Simulation summary

TaMn2Pt3 (P4/mmm); r2SCAN + spin-orbit coupling; orbital moments (spins along c, Ta) -0.032 μB; orbital moments (spins along c, Mn) 0.023 μB; orbital moments (spins along [110], Mn) 0.025 μB
PuCsSeF2 (#63); r2SCAN+rVV10; electrons per atom (filled shells, Se 4p) 4.5; band centre from the Fermi level (filled shells, Se 4p) -3.08 eV; electrons per atom (filled shells, F 2p) 5.6; band centre from the Fermi level (filled shells, F 2p) -5.60 eV
Co3Ge (P63/mmc); r2SCAN + spin-orbit coupling; magnetic anisotropy constant -3.23 MJ/m³; magnetic anisotropy energy -0.30 meV per magnetic atom
La2PdPtAu (P21/m), 197Au Mössbauer spectrum; r2SCAN meta-GGA; quadrupole splitting (Au) -2.46 mm/s; field gradient Vzz (Au) -22.5 ×10²¹ V/m²; field gradient's asymmetry (Au) 0.44
potassium gold arsenide K5AuAs2 (#194); HSE06 + spin-orbit coupling; undoped Seebeck coefficient (a, 600 K) -676 μV/K; undoped Seebeck coefficient (a, 900 K) -458 μV/K; undoped Seebeck coefficient (c, 600 K) -818 μV/K; undoped Seebeck coefficient (c, 900 K) -564 μV/K
CuS (0001) (P6_3/mmc)/InGaN2 (010) (Pmc2_1) [wurtzite (10-10)]; r2SCAN+rVV10; shortest distance across 2.00 Å; interface dipole 0.91 eV
lithium indium vanadium fluoride Li2InVF6 (#1); r2SCAN + spin-orbit coupling; orbital moments (spins along [0.91 1 −0.82], V) -0.041 μB; orbital moments (spins along [0.76 −0.56 1], V) -0.040 μB
Cr2RhIr intermetallic (#65); r2SCAN meta-GGA; energy above hull 9 meV/atom